DFT results

[HSE06 hybrid DFT] ScHfP2 (space group No. 141): theoretical VBM–CBM gap = 0.0 eV
[vdW-DF-cx] ScCoNi2B2 (space group Cccm): cell volume per atom = 10 Å3/atom
[DFT (PBEsol)] NaBeN (space group No. 194) (remark: doubtful): orientationally averaged electronic relative permittivity εr,∞ = 4.851, long-wavelength refractive index n∞ averaged over polarisation directions = 2.203
[r2SCAN meta-GGA] TiTa2Sb (space group No. 131), at the lattice parameters of TiV2Sb: bulk resistivity at room temperature = 61 micro-ohm cm
[PET-MAD-S 1.6 (machine-learned potential)] SrPtH2 (space group No. 166): ΔHf = -0.6 eV per atom
[SevenNet-0 (machine-learned potential)] Ga5AlP2As4 (space group No. 146), ε_[1-100] = +2.4%, uniaxial: energy difference ΔE with respect to the unstrained lattice = 3.268 meV/atom, uniaxial stress σ (positive in tension) = 1.926 GPa
[r2SCAN meta-GGA] SbNO (space group No. 9) (remark: without LO-TO splitting): highest Γ-point phonon frequency = 885 cm⁻¹
[r2SCAN+rVV10] RuNiGaSi (space group No. 47): cell volume per atom = 12 Å3/atom
[LDA+SOC] LiIn2AsTe2 (space group No. 119): ΔHf = -0.4 eV per atom
[WC] K2ThSnSe2S2 (space group No. 10): CBM effective mass = 0.79 m_e
[r2SCAN meta-GGA] ZnSiPSb (space group No. 9), (001) in-plane biaxial strain of +1.5%, no out-of-plane cell relaxation: energy difference ΔE with respect to the unstrained lattice = 5.069 meV/atom, ⟨σ∥⟩ (tension positive) = 2.294 GPa
[r2SCAN+D3(BJ)] ScCuS2 (space group No. 166) (remark: doubtful: it includes the strain energy of another functional's geometry): ΔHf = -1.4 eV per atom